formula  space group  theory  result
B  Pnnm  derived from AMSET without the carriers' screening of phonons (r²SCAN's bands fitted to HSE06's, with spin-orbit coupling), and from the phonons' Boltzmann equation (r²SCAN)  figure of merit zT at 900 K and optimal hole doping, with κl scaled from its 300 K value 0.374
V₄C₃  Cmmm, No. 65  r2SCAN meta-GGA  r2SCAN Fermi-surface spread of the superconducting gap Δk, including any spin-orbit correction 74 %; clean-limit λL (r2SCAN, SOC-corrected where applicable) 61 nm; ξ_clean 115 nm; λep⟨(ħω)²⟩ in r²SCAN, including any correction for spin–orbit coupling 1024 meV²; logarithmic moment ω_log of the Eliashberg spectral function at the r2SCAN level, after any spin-orbit correction 35.8 meV